First-principles data

amorphous In-Ga-O with In:Ga = 2:1, In atom (bonded to 6 O; 2.17 Å from the defect) at an O vacancy (charge +2; the missing O was bonded to 2 In and 2 Ga; nearest metals In at 1.8 Å, Ga at 2.1 Å, In at 2.2 Å, Ga at 2.6 Å and Ga at 3.4 Å); HSE06 on r2SCAN geometries (remark: such values missed their lab check, which had only other elements; a learned potential made the glass; includes a lasting rearrangement of the glass); ¹¹⁵In nuclear quadrupole coupling constant (C_Q) 296 MHz
amorphous In-Ga-Zn oxide (In:Ga:Zn = 4:2:3), In atom (bonded to 5 O; 2.65 Å from the defect) at an O vacancy holding one H (charge -1; as H on metal; the missing O was bonded to 1 In, 1 Ga and 2 Zn; nearest metals Zn at 1.6 Å, Ga at 1.7 Å, Zn at 2.0 Å, In at 2.6 Å and Zn at 3.2 Å); HSE06 on r2SCAN geometries (remark: such values missed their lab check, which had only other elements; a learned potential made the glass; it may ionize in a larger cell; metals trap two of the electrons, and in HSE06 such forms are almost never as stable as charge +1); ¹¹⁵In nuclear quadrupole coupling constant (C_Q) 200 MHz
a-InGaZnO (In:Ga:Zn = 4:1:1), In atom (bonded to 5 O; to 4 O without the defect; 2.48 Å from the defect) at an O vacancy holding two H (charge +2; as one H on metal and a hydroxyl; the missing O was bonded to 4 In; nearest metals In at 2.1 Å, In at 2.3 Å, In at 2.5 Å, In at 2.6 Å and Ga at 3.3 Å); HSE06 on r2SCAN geometries (remark: such values missed their lab check, which had only other elements; a learned potential made the glass); ¹¹⁵In nuclear quadrupole coupling constant (C_Q) 314 MHz
a-InGaZnO (In:Ga:Zn = 3:2:1), In atom (bonded to 5 O; to 4 O without the defect; 3.13 Å from the defect) at an O vacancy with one H 2.8 Å away (charge -1; as H on metal; the missing O was bonded to 4 In; the metals nearest to the vacant site are In at 1.7 Å, In at 2.0 Å, In at 2.2 Å, In at 2.4 Å and Ga at 3.4 Å); HSE06 on r2SCAN geometries (remark: such values missed their lab check, which had only other elements; a learned potential made the glass; it may ionize in a larger cell; metals trap two of the electrons, and in HSE06 such forms are almost never as stable as charge +1); ¹¹⁵In nuclear quadrupole coupling constant (C_Q) -375 MHz
amorphous In-Zn oxide (In:Zn = 2:1), In atom (bonded to 5 O and 1 H; to 6 O without the defect; 1.86 Å from the defect) at interstitial H (charge -1; as H on metal; nearest metals Zn at 1.7 Å, In at 1.9 Å, In at 2.7 Å, In at 3.1 Å and In at 3.2 Å); HSE06 on r2SCAN geometries (remark: such values missed their lab check, which had only other elements; a learned potential made the glass; usually not the lowest form at this charge); ¹¹⁵In nuclear quadrupole coupling constant (C_Q) 186 MHz
amorphous InGaZnO4 (cooled at 3 K/ps), In atom (bonded to 5 O; 2.86 Å from the defect) at an O vacancy holding one H (charge -1; as H on metal; the missing O was bonded to 2 In and 2 Zn; nearest metals In at 1.7 Å, Zn at 1.9 Å, In at 2.1 Å, Zn at 2.4 Å and Ga at 3.4 Å); r²SCAN (remark: such values missed their lab check, which had only other elements; a learned potential made the glass; it may ionize in a larger cell; metals trap two of the electrons, and in HSE06 such forms are almost never as stable as charge +1); ¹¹⁵In nuclear quadrupole coupling constant (C_Q) -298 MHz; asymmetry parameter of the nuclear quadrupole interaction 0.22
amorphous form of In2O3, In atom (neighbours O at 2.05, 2.07 and 2.10 Å; H at 1.75 Å; nearest metal In at 3.40 Å; 1.75 Å from the defect) at interstitial H (charge -1; as H on metal; nearest metals In at 1.7 Å, In at 2.2 Å, In at 2.6 Å, In at 2.8 Å and In at 2.9 Å); LAK on r2SCAN geometries (remark: such values missed their lab check, which had only other elements; a learned potential made the glass; usually not the lowest form at this charge); ¹¹⁵In nuclear quadrupole coupling constant (C_Q) -233 MHz; asymmetry parameter of the nuclear quadrupole interaction 0.37
amorphous In-Zn-O with In:Zn = 1:5, In atom (bonded to 5 O; 3.20 Å from the defect) at an O vacancy with one H 2.6 Å away (charge +1; as H on metal; the missing O was bonded to 1 In and 3 Zn; the metals nearest to the vacant site are Zn at 2.4 Å, Zn at 2.6 Å, Zn at 2.7 Å, In at 2.9 Å and Zn at 3.1 Å); HSE06 on r2SCAN geometries (remark: such values missed their lab check, which had only other elements; a learned potential made the glass; includes a lasting rearrangement of the glass); ¹¹⁵In nuclear quadrupole coupling constant (C_Q) -208 MHz
a-InGaZnO (In:Ga:Zn = 2:1:3), In atom (bonded to 5 O; to 6 O without the defect; 2.44 Å from the defect) at an O vacancy (charge +2; the missing O was bonded to 3 In and 1 Zn; nearest metals In at 2.3 Å, In at 2.3 Å, In at 2.4 Å, Zn at 2.8 Å and Zn at 3.3 Å); HSE06 on r2SCAN geometries (remark: such values missed their lab check, which had only other elements; a learned potential made the glass); ¹¹⁵In nuclear quadrupole coupling constant (C_Q) 228 MHz
amorphous In-Ga-Zn oxide (In:Ga:Zn = 2:1:1), In atom (bonded to 6 O; 3.43 Å from the defect) at an O vacancy holding one H (charge +1; as H on metal; the missing O was bonded to 1 In and 2 Ga; nearest metals Ga at 1.7 Å, Ga at 2.2 Å, In at 2.3 Å, In at 3.0 Å and Zn at 3.4 Å); HSE06 on r2SCAN geometries (remark: such values missed their lab check, which had only other elements; a learned potential made the glass); ¹¹⁵In nuclear quadrupole coupling constant (C_Q) -185 MHz
amorphous In-Zn-O with In:Zn = 1:1, In atom (bonded to 5 O and 1 H; to 6 O without the defect; 2.01 Å from the defect) at an O vacancy holding two H (charge +2; as one H on metal and a hydroxyl; the missing O was bonded to 2 In and 2 Zn; nearest metals Zn at 1.9 Å, In at 2.1 Å, Zn at 2.6 Å, In at 3.0 Å and In at 3.6 Å); r²SCAN (remark: such values missed their lab check, which had only other elements; a learned potential made the glass); ¹¹⁵In nuclear quadrupole coupling constant (C_Q) -150 MHz; asymmetry parameter of the nuclear quadrupole interaction 0.81
amorphous In-Ga oxide (In:Ga = 1:1), In atom (bonded to 5 O; 3.74 Å from the defect) at an O vacancy (charge +2; the missing O was bonded to 2 In and 1 Ga; nearest metals In at 2.3 Å, In at 2.4 Å, Ga at 3.3 Å, In at 3.4 Å and In at 3.6 Å); HSE06 on r2SCAN geometries (remark: such values missed their lab check, which had only other elements; a learned potential made the glass); ¹¹⁵In nuclear quadrupole coupling constant (C_Q) 140 MHz
amorphous In-Ga-O with In:Ga = 1:5, In atom (bonded to 6 O at 2.03 to 2.43 Å), non-defective cell, melt-quench realization 8; r²SCAN (remark: such values missed their lab check, which had only other elements; a learned potential made the glass); ¹¹⁵In nuclear quadrupole coupling constant (C_Q) -306 MHz; asymmetry parameter of the nuclear quadrupole interaction 0.79
a-InGaZnO (In:Ga:Zn = 2:3:1), In atom (bonded to 6 O; 3.84 Å from the defect) at an O vacancy with one H 2.9 Å away (charge -1; as H on metal; the missing O was bonded to 2 In and 2 Ga; the metals nearest to the vacant site are Zn at 0.9 Å, In at 2.2 Å, In at 2.4 Å, Ga at 2.6 Å and Zn at 3.4 Å); LAK on r2SCAN geometries (remark: such values missed their lab check, which had only other elements; a learned potential made the glass; metals trap two of the electrons, and in HSE06 such forms are almost never as stable as charge +1); ¹¹⁵In nuclear quadrupole coupling constant (C_Q) -257 MHz
a-InGaZnO (In:Ga:Zn = 2:1:2), In atom (bonded to 5 O at 2.07 to 2.23 Å) (the lower in coupling of 2 such), non-defective cell, melt-quench realization 5; r²SCAN (remark: such values missed their lab check, which had only other elements; a learned potential made the glass); ¹¹⁵In nuclear quadrupole coupling constant (C_Q) -206 MHz; asymmetry parameter of the nuclear quadrupole interaction 0.20
amorphous In-Zn-O with In:Zn = 5:1, In atom (bonded to 6 O at 2.10 to 2.34 Å), non-defective cell, melt-quench realization 5; r²SCAN (remark: such values missed their lab check, which had only other elements; a learned potential made the glass); ¹¹⁵In nuclear quadrupole coupling constant (C_Q) -105 MHz; asymmetry parameter of the nuclear quadrupole interaction 0.86
amorphous In-Ga-O with In:Ga = 3:1, In atom (bonded to 6 O; 2.61 Å from the defect) at interstitial H (charge -1; as a hydroxyl; nearest metals In at 2.6 Å, In at 2.6 Å, In at 2.9 Å, In at 3.2 Å and In at 3.5 Å); HSE06 on r2SCAN geometries (remark: such values missed their lab check, which had only other elements; a learned potential made the glass; metals trap two of the electrons, and in HSE06 such forms are almost never as stable as charge +1); ¹¹⁵In nuclear quadrupole coupling constant (C_Q) 269 MHz
amorphous In-Ga-O with In:Ga = 1:2, In atom (bonded to 6 O; 3.87 Å from the defect) at an O vacancy (charge +2; the missing O was bonded to 3 In and 1 Ga; nearest metals Ga at 2.3 Å, In at 2.3 Å, In at 2.4 Å, In at 2.7 Å and Ga at 2.9 Å); LAK on r2SCAN geometries (remark: such values missed their lab check, which had only other elements; a learned potential made the glass); ¹¹⁵In nuclear quadrupole coupling constant (C_Q) -210 MHz
a-InGaZnO (In:Ga:Zn = 1:3:6), In atom (bonded to 5 O; 3.65 Å from the defect) at an O vacancy with one H 2.9 Å away (charge -1; as H on metal; the missing O was bonded to 1 Ga and 2 Zn; the metals nearest to the vacant site are Ga at 1.5 Å, Zn at 1.7 Å, Zn at 1.8 Å, Zn at 2.7 Å and Ga at 3.3 Å); r²SCAN (remark: such values missed their lab check, which had only other elements; a learned potential made the glass; metals trap two of the electrons, and in HSE06 such forms are almost never as stable as charge +1; the sign means little, as η is near 1); ¹¹⁵In nuclear quadrupole coupling constant (C_Q) -130 MHz; asymmetry parameter of the nuclear quadrupole interaction 0.97
a-InGaZnO (In:Ga:Zn = 3:1:1), In atom (bonded to 5 O; to 6 O without the defect; 3.86 Å from the defect) at an O vacancy holding one H (charge -1; as H on metal; the missing O was bonded to 4 In; nearest metals In at 2.1 Å, In at 2.1 Å, In at 2.5 Å, In at 2.6 Å and In at 2.8 Å); HSE06 on r2SCAN geometries (remark: such values missed their lab check, which had only other elements; a learned potential made the glass; it may ionize in a larger cell; metals trap two of the electrons, and in HSE06 such forms are almost never as stable as charge +1; the sign means little, as η is near 1); ¹¹⁵In nuclear quadrupole coupling constant (C_Q) -205 MHz
amorphous In-Ga-Zn oxide (In:Ga:Zn = 1:3:2), In atom (bonded to 4 O and 1 H; to 5 O without the defect; 1.95 Å from the defect) at an O vacancy holding one H (charge +1; as H on metal; the missing O was bonded to 2 In and 1 Ga; nearest metals In at 1.9 Å, In at 2.1 Å, Ga at 2.8 Å, Zn at 3.3 Å and Ga at 3.4 Å); r²SCAN (remark: such values missed their lab check, which had only other elements; a learned potential made the glass); ¹¹⁵In nuclear quadrupole coupling constant (C_Q) 302 MHz; asymmetry parameter of the nuclear quadrupole interaction 0.85
a-InGaZnO (In:Ga:Zn = 10:1:1), In atom (bonded to 6 O; to 5 O without the defect; 2.31 Å from the defect) at interstitial H (charge -1; as a hydroxyl; nearest metals In at 2.3 Å, Zn at 2.4 Å, In at 2.5 Å, In at 2.7 Å and In at 2.9 Å); HSE06 on r2SCAN geometries (remark: such values missed their lab check, which had only other elements; a learned potential made the glass; it may ionize in a larger cell; metals trap two of the electrons, and in HSE06 such forms are almost never as stable as charge +1; includes a lasting rearrangement of the glass); ¹¹⁵In nuclear quadrupole coupling constant (C_Q) 390 MHz
a-InGaZnO (In:Ga:Zn = 1:4:1), In atom (bonded to 6 O; 3.69 Å from the defect) at an O vacancy holding one H (charge +1; as H on metal; the missing O was bonded to 1 In, 2 Ga and 1 Zn; nearest metals Ga at 1.8 Å, Zn at 2.1 Å, Ga at 2.3 Å, In at 2.4 Å and Ga at 3.5 Å); LAK on r2SCAN geometries (remark: such values missed their lab check, which had only other elements; a learned potential made the glass); ¹¹⁵In nuclear quadrupole coupling constant (C_Q) -296 MHz
amorphous In-Zn-O with In:Zn = 1:3, In atom (bonded to 5 O; 2.85 Å from the defect) at interstitial H (charge +1; as a hydroxyl; nearest metals Zn at 2.4 Å, Zn at 2.5 Å, In at 2.6 Å, In at 2.9 Å and Zn at 2.9 Å); HSE06 on r2SCAN geometries (remark: such values missed their lab check, which had only other elements; a learned potential made the glass; includes a lasting rearrangement of the glass); ¹¹⁵In nuclear quadrupole coupling constant (C_Q) 260 MHz
a-InGaZnO (In:Ga:Zn = 5:1:6), In atom (bonded to 6 O; 3.90 Å from the defect) at an O vacancy holding one H (charge -1; as H on metal; the missing O was bonded to 1 In and 2 Zn; nearest metals Zn at 1.9 Å, Zn at 2.0 Å, In at 2.4 Å, In at 2.7 Å and Zn at 2.8 Å); HSE06 on r2SCAN geometries (remark: such values missed their lab check, which had only other elements; a learned potential made the glass; metals trap two of the electrons, and in HSE06 such forms are almost never as stable as charge +1); ¹¹⁵In nuclear quadrupole coupling constant (C_Q) 68 MHz
amorphous In-Zn-O with In:Zn = 1:2, In atom (bonded to 6 O at 2.12 to 2.26 Å), non-defective cell, melt-quench realization 4; r²SCAN (remark: such values missed their lab check, which had only other elements; a learned potential made the glass); ¹¹⁵In nuclear quadrupole coupling constant (C_Q) -171 MHz; asymmetry parameter of the nuclear quadrupole interaction 0.84
a-InGaZnO (In:Ga:Zn = 3:1:2), In atom (bonded to 6 O; 3.44 Å from the defect) at interstitial H (charge +1; as a hydroxyl; nearest metals Ga at 2.3 Å, In at 2.7 Å, In at 2.7 Å, In at 2.9 Å and In at 2.9 Å); LAK on r2SCAN geometries (remark: such values missed their lab check, which had only other elements; a learned potential made the glass; includes a lasting rearrangement of the glass); ¹¹⁵In nuclear quadrupole coupling constant (C_Q) -185 MHz